Simulation summary

Compound, Symmetry, Case, Method, Remark, Result
the reaction N2H4* → 2 NH2* on Ru(10-15) precovered with 1.2 chd per nm², -, "1.69 nm² cell, chd: 1,3-cyclohexadiene", harmonic transition-state theory on rev-vdW-DF2, this method missed its lab check on clean surfaces' barriers, "log10(k1/s⁻¹), forward step, T = 200 °C 11.7; log10(k1/s⁻¹), forward step, T = 300 °C 11.9; log10(k1/s⁻¹), forward step, T = 400 °C 12.2; log10 of the backward rate constant in site⁻¹ s⁻¹ at 300 °C and unit coverages -10.7"
the gas-phase abstraction Nb(CH3)3Cl2 + H → Nb(CH2)(CH3)2Cl2 + H2, -, -, PBE0-D3(BJ)//ωB97X-D3(BJ), the same calculation in ωB97M-V missed its lab check on activation energies, enthalpic barrier at 298 K from infinitely separated reactants along the doublet reaction path 10.1 kJ/mol
"protolysis of CpIn by HCl in the gas phase, giving InCl and cyclopentadiene", -, -, ωB97M-V//ωB97X-D3(BJ), this method missed its lab check on activation energies, "ΔH‡ (298 K, singlet path, vs. separated reactants) 42.0 kJ/mol"
Be on Ta's site in amorphous TaB2, -, mean over sites, RPBE on r2SCAN geometries, not checked against measurements; a learned potential made the glass; some hops end in hardly any well; only 2 sites gave a value; sites were chosen for an easy hop of the host's atom, migration barrier into a neighboring Ta vacancy 0.55 eV
W2N, I41/amd, Hf on W's site, optB86b-vdW on r2SCAN geometries, not checked against measurements; the host's order may not be its lowest, "defect formation energy of dissolved Hf, chemical potentials fixed by bulk Hf and bulk W -2.21 eV"
HfSiO4, I41/amd, "Ti on Hf's site, charge +1, spin 1/2, about C1 symmetry, nucleus: O with 1 Si at 1.65 Å and 2 Hf at 2.17 to 2.26 Å, 2.41 Å from the atom with the most spin", r2SCAN on HSE06 geometries, -, quadrupolar coupling constant χ of oxygen-17 2.96 MHz; Voronoi spin population of the atom 0.230 electrons
cubic zinc sulphide, -, "S vacancy, total spin moment of 0 μB in the +2 charge state and 1 μB in the +1 charge state", DD-r2SCAN, one charge is never the lowest (negative U); such values missed their lab check, "vertical transition energy for radiative electron capture, initial charge state +2 0.69 eV; vertical excitation energy from the defect level to the CBM, initial charge state +1 2.74 eV; vertical emission energy for radiative hole capture at charge state +1 1.20 eV; vertical optical ionization energy, hole to the valence band, initial charge state +2 3.24 eV"
amorphous In-Ga-Zn-O (In:Ga:Zn = 3:1:2), -, "Zn atom (bonded to 4 O; 3.96 Å from the defect) at interstitial H (charge +1; as a hydroxyl; nearest metals Zn at 2.5 Å, In at 2.5 Å, In at 2.8 Å, In at 2.9 Å and Ga at 2.9 Å)", DFT (r2SCAN), "not checked against measurements; a learned potential made the glass; without the cell's charged background, about 0.2 eV higher per unit of positive charge; with the core hole its sign may differ", initial-state contribution to the Zn 1s binding energy shift from the average over Zn atoms in the defect-free film -0.18 eV; initial-state Zn 1s core-level shift (CLS) from the same atom's binding energy in the pristine structure 0.04 eV
Ga2O3 with an amorphous structure, -, "Ga atom (bonded to 5 O; to 4 O without the defect; 3.93 Å from the defect) at an O vacancy (charge +2; the missing O was bonded to 3 Ga; nearest metals Ga at 1.9 Å, Ga at 2.1 Å, Ga at 2.4 Å, Ga at 3.5 Å and Ga at 3.5 Å)", DFT (r2SCAN), such values missed their lab check; a learned potential made the glass, NQCC C_Q for Ga-71 8.2 MHz; quadrupolar asymmetry parameter ηQ 0.54
adsorbate-free Co (0001) facet, -, "surface Co atom (bonded to H and 9 Co, and to Si of the adsorbate; 0.1 Å above the adsorbate-free surface's top heavy atom) beside the adsorbed product of the step SiH2Cl* → SiH2* + Cl* (earlier: SiH2Cl2 dissociates at its bond to Cl), areal coverage of 1.19 per square nanometer", PBEsol ΔSCF on r2SCAN+rVV10 geometries, "its lab check passed, but had no case like this; its calibration, in a metal, may not carry over; the product may have lower forms; about the mean of a spin-split line", "binding energy of the Co 2p3/2 photoemission line (zero at the Fermi level, calibrated using one measured line) 778.33 eV"
α-cristobalite SiO2(101) with 4.9 Q³ silanols/nm², -, "C atom (in C10H24N3O3W; bonded to 3 H and N) of the adsorbed product of the step O-W(NtBu)2(NMe2)* + O3 → O-W(NtBu)2(NMeCH2-OOOH)* (earlier: W(NtBu)2(NMe2)2 binds at O-H and loses NMe2 as HNMe2), areal coverage of 0.61 per square nanometer", HSE06 ΔSCF on r2SCAN+rVV10 geometries, "its lab check passed, but had no case like this; the product may have lower forms", "C 1s core-level binding energy (CLBE, from the surface's pre-adsorption vacuum level, aligned to one measured peak) 291.27 eV"
amorphous indium zinc oxide (5:1 In:Zn) with one O replaced by N, -, "site: O, original bonds: O–In 2.05 Å, O–In 2.09 Å, O–In 2.09 Å", HSE06 (relaxed in HSE06), "a learned potential made the glass; not checked against measurements, and a related check on crystals missed; the RPA puts such levels lower in energy; one site in one model; may include the glass's own relaxation; includes a lasting rearrangement of the glass", transition level ε(+/−) measured down from the CBM 0.37 eV
gas-phase reaction Al(CH3O)(CH3)2 + CH3OH → Al(CH3O)2(CH3) + CH4, -, -, transition-state theory with Eckart tunneling on PW6B95-D3(BJ)//ωB97X-D3(BJ), "the same calculation in ωB97M-V missed its lab check on rates; overstated, as the saddle lies below the reactants", base-10 logarithm of the limiting high-pressure rate constant k∞ in cm³ molecule⁻¹ s⁻¹ at 100 °C -13.2; base-10 logarithm of the limiting high-pressure rate constant k∞ in cm³ molecule⁻¹ s⁻¹ at 200 °C -13.5; base-10 logarithm of the limiting high-pressure rate constant k∞ in cm³ molecule⁻¹ s⁻¹ at 300 °C -13.6; base-10 logarithm of the limiting high-pressure rate constant k∞ in cm³ molecule⁻¹ s⁻¹ at 400 °C -13.7
ordered Ga0.875Al0.125As, F-43m, "Rh on the Al site, alloy with an ordered atomic arrangement", DD-RSH-CAM, a lower state may be missing; a charge may not be stable, no-phonon line energy for electron trapping by the defect in charge state +1 1.16 eV
"SiHCl3 adsorbed on bare TiN(111), ending in Ti", -, "coverage 1.08 per nm², intact", r2SCAN+rVV10, "the slab's magnetism is unchecked; the slab's magnetism is probably much exaggerated; at best metastable, as a reacted form is lower in r2SCAN+rVV10", shortest adsorbate–surface Cl–Ti distance 2.67 Å; largest-magnitude change in Si-Cl bond length on adsorption (signed) 0.027 Å; largest-magnitude change in Si-H bond length on adsorption (signed) 0.008 Å
"O/diamond(100), coverage 7.9 O nm⁻², adsorbed on the clean 2×1 reconstruction with symmetric dimers", -, 1.01 nm² surface cell, HSE06//r2SCAN+rVV10, "a rebuilt layer, which a real surface needn't reach; r2SCAN+rVV10 missed its lab check on level shifts; r2SCAN+rVV10's magnetism here may be an artefact", "modification-induced vacuum level shift, measured against the potential deep inside the slab 1.95 eV"
"AlN(10-10), with one F on each top Al and one H on each top N", -, "surface Al atom (bonded to F and 3 N, and to N of the adsorbate; 1.2 Å below the adsorbate-free surface's top heavy atom) beside intact adsorbed Hf(NMe2)4, coverage 1.08 per nm²", HSE06 ΔSCF on r2SCAN+rVV10 geometries, "its lab check passed, but had no case like this", ΔEB(Al 2p3/2) relative to the substrate line 0.80 eV
Bi3SbTe6, R-3m, "N on the Te site, ordered alloy, Wyckoff position 6c coordinated by 3 Bi atoms at 3.07 Å on average", HSE06 + a hydrogenic model with r2SCAN's band mass, "a lower state may be missing; spin-orbit coupling matters here, and is left out; this method missed its lab check", transition level ε(0/−) measured from the VBM 0.00 eV; transition level ε(0/−) measured down from the CBM 0.72 eV
monoclinic ZrO2, P21/c, "Ge on Zr's site next to Hf on Zr's site, charge +1, spin 1/2, about C1 symmetry, nucleus: Hf with 7 O at 2.02 to 2.26 Å, part of the defect, 2.13 Å from the atom with the most spin", hybrid DFT (HSE06), the isotropic part lacks core polarization, principal component of A(¹⁷⁷Hf) with the smallest absolute value -19.7 MHz; ¹⁷⁷Hf A-tensor eigenvalue of intermediate magnitude -21.0 MHz; largest-magnitude principal value of the ¹⁷⁷Hf hyperfine tensor -22.4 MHz
a-InGaO (In:Ga = 2:1), -, "O atom (neighbours Ga at 1.98 Å (which has 5 O), In at 2.08 Å (5 O), In at 2.16 Å (6 O)), pristine, quenched model 4, 1 eV broadening, energies calibrated against the measured ZnO peak", LAK with a full core hole on r2SCAN geometries, such values missed their lab check; a learned potential made the glass, O K-edge XANES onset energy at σ = 0.25 Mb 531.70 eV; O K-edge XAS centroid (528–548 eV) 538.41 eV; O K-edge XANES peak energy (peak 1 of 2) 534.2 eV; absorption peak position E_peak at the O K edge (peak 2 of 2) 539.2 eV
amorphous InGaZnO4 with 6.9 OH per nm², -, "C atom (in C3H7AlO; bonded to H, O and 2 C) of the adsorbed product of the step O-H* + O-AlMe(OiPr)* → (O)2Al(OiPr)* + CH4 (earlier: AlMe2(OiPr) monomer binds at O-H and loses Me as CH4), coverage 0.86 per nm²", HSE06 ΔSCF on r2SCAN+rVV10 geometries, "its lab check passed, but had no case like this; one small patch, and a learned potential made the glass; the surface is metastable, as it has a lower form; the product may have lower forms", "C 1s core-level binding energy (CLBE, from the surface's pre-adsorption vacuum level, aligned to one measured peak) 291.52 eV"
c-boron nitride, -, "B vacancy next to O on the N site, charge -1, spin 1/2, about Cs symmetry, nucleus: B with 4 N at 1.52 to 1.59 Å, 1.52 Å from the atom with the most spin, mean of 2 alike", r2SCAN on HSE06 geometries, -, ¹¹B quadrupolar coupling constant CQ -0.54 MHz; Voronoi spin population of the atom -0.006 electrons
zinc-blende InP, F-43m, "P on In's site next to a vacancy of In, charge 0, spin 1/2, about Cs symmetry, nucleus: P with 3 In at 2.51 to 2.53 Å, 3.92 Å from the atom with the most spin, mean of 2 alike", PBEsol on HSE06 geometries, "a lower, rearranged state exists", Voronoi spin population of the atom 0.039 electrons
Al(C2H5)3* → Al(C2H5)2* + C2H5* step on an Al-terminated θ-CuAl2(001) slab carrying 1.1 co-adsorbed hfac per nm², -, "1.83 nm² cell, hfac: hexafluoroacetylacetonate", optB88-vdW//rev-vdW-DF2, the same calculation in rev-vdW-DF2 missed its lab check on clean surfaces' barriers; the surface itself rearranges, "Ea from the adsorbed reactant 0.22 eV; Ea,app (from the gas-phase reactant) -1.41 eV"
HF2⁻-mediated Si–O bond scission in the SiO2 model cluster Si(OH)2F-OSi(OH)3 in water, -, "1 explicit waters beyond the reactants, c(etchant) = 1 mol/L, associative", DLPNO-CCSD(T)/CBS//B3LYP-D4 plus ωB97M-V/SMD solvation, this method missed its lab check; the change with temperature is unreliable; with so few waters the barrier may be far off, log10(k_Eyring/s⁻¹) per bond at 80 °C with 1 mol/L etchant 6.5
a-GaZnO (Ga:Zn = 1:2), -, "H atom (neighbours Ga at 1.58 Å (which has 3 O); nearest O at 2.63 and 2.64 Å; H at 1.88 Å) at an O vacancy holding two H (charge +2; as one H on metal and a hydroxyl; the missing O was bonded to 1 Ga and 3 Zn; nearest metals Ga at 1.7 Å, Zn at 2.3 Å, Zn at 2.8 Å, Zn at 3.0 Å and Zn at 3.4 Å)", HSE06 on r2SCAN geometries, "such values missed their lab check, which had only other elements; a learned potential made the glass", ²H NMR quadrupolar coupling parameter C_Q 0.074 MHz; quadrupolar asymmetry parameter ηQ 0.12
amorphous In-Ga-Zn oxide (In:Ga:Zn = 1:1:2), -, "O atom (bonded to 2 In and 2 Zn; to 2 In and 1 Zn without the defect; 3.96 Å from the defect) at an O vacancy holding two H (charge +2; as one H on metal and a hydroxyl; the missing O was bonded to 2 In and 2 Zn; nearest metals Zn at 1.9 Å, In at 2.2 Å, In at 2.5 Å, Zn at 2.6 Å and Ga at 3.3 Å)", DFT (r2SCAN), "not checked against measurements; a learned potential made the glass; without the cell's charged background, about 0.2 eV higher per unit of positive charge; with the core hole its sign may differ", initial-state contribution to the O 1s binding energy shift from the average over O atoms in the defect-free film 0.32 eV; initial-state O 1s core-level shift (CLS) from the same atom's binding energy in the pristine structure 0.91 eV
Si–N bond cleavage by aqueous HF2⁻ in the silicon nitride cluster model Si(NH2)3-NH2, -, "microsolvated by 2 extra waters, 1 mol/L etchant, associative route", ωB97M-V/SMD//B3LYP-D4, this method missed its lab check, "ΔEel(separated reactants → reactant complex) -36.9 kJ/mol; Eel(TS1, Si-F formation) − Eel(separated reactants) -20.3 kJ/mol; ΔEel (separated reactants → INT1 adduct) -89.5 kJ/mol; Eel(INT2, adduct) − Eel(separated reactants) -89.4 kJ/mol; electronic energy of the second saddle point (Si-N breaking) relative to the separated-reactant asymptote -55.4 kJ/mol; electronic energy of the post-reaction complex with respect to the separated reactants -127.8 kJ/mol"
hexagonal lanthana, P-3m1, "N on the O site next to N on the O site, charge +3, spin 1/2, on the O site with 4 La at a mean 2.39 Å and the O site with 4 La at a mean 2.39 Å, about Ci symmetry, nucleus: La with 6 O at 2.34 to 2.71 Å and 1 N at 2.98 Å, 2.98 Å from the atom with the most spin, mean of 2 alike", DD-PBE0 on HSE06 geometries, -, Voronoi spin population of the atom 0.000 electrons
adsorbate-free (100) surface of Si0.5Ge0.5 with p(2×2)-ordered tilted dimers, -, "C atom (in CH3; bonded to 3 H, and to Si of the surface) of reacted AlMe2(OiPr) (split into C4H10AlO (on Ge and Si) and CH3 (on Si)), areal coverage of 0.82 per square nanometer", HSE06 ΔSCF on r2SCAN+rVV10 geometries, "its lab check passed, but had no case like this; one random arrangement of the alloy; other products may be lower", "C 1s core-level binding energy (CLBE, from the surface's pre-adsorption vacuum level, aligned to one measured peak) 288.92 eV"
fluorinated (-111) surface of monoclinic ZrO2 with 18.0 F atoms per nm², -, "top Zr atom (originally bonded to 6 F; already out on the surface, 6.4 Å from its lattice site) carrying 4 NH2 (the surface has 4 F fewer), 1.33 nm² cell of a rebuilt version of the surface", r2SCAN+rVV10, "a state may be metastable; includes a rearrangement of the surface; the surface has many rebuilt forms, and lower ones may exist; the surface is metastable, as it has a lower form", atomic charge of Zr from Bader analysis 2.63 e; total Bader charge on the ligands -2.24 e; displacement of the Zr atom toward the vacuum -0.74 Å; minimum Zr-surface bond length 2.35 Å; number of unbroken bonds between the Zr atom and the surface 1
gaseous HfBr4, -, name: hafnium tetrabromide, binary-encounter-Bethe (BEB) theory on G0W0 levels//ωB97X-D3(BJ), not checked against measurements, maximum total ionisation cross section by electron impact 20.7 Å²; electron energy at which the ionization cross section peaks 62 eV